{"compound": "h-BN", "system": "Ir-on-B substitution", "method": "r2SCAN+rVV10", "Bader charge on Ir for defect charge state q = +2 [e]": 1.37, "Bader charge on Ir for defect charge state q = +1 [e]": 1.21, "Bader charge on Ir for defect charge state q = 0 [e]": 0.97, "Bader charge on Ir for defect charge state q = -1 [e]": 0.70, "Bader charge on Ir for defect charge state q = -3 [e]": 0.22}
{"compound": "β-Ga₂O₃", "space_group": "C2/m, monoclinic", "system": "Ir-on-Ga substitution, on the 4i site with 6 O neighbours at a mean 2.00 Å", "method": "DFT (r2SCAN)", "Bader charge on Ir for defect charge state q = +2 [e]": 2.07, "Bader charge on Ir for defect charge state q = +1 [e]": 1.81, "Bader charge on Ir for defect charge state q = 0 [e]": 1.45}
{"compound": "α-Si₃N₄", "system": "Ir-on-Si substitution, on the 6c site with 4 N neighbours at a mean 1.74 Å", "method": "DFT (r2SCAN)", "remark": "this charge state isn't settled", "Bader charge on Ir for defect charge state q = -1 [e]": 1.00}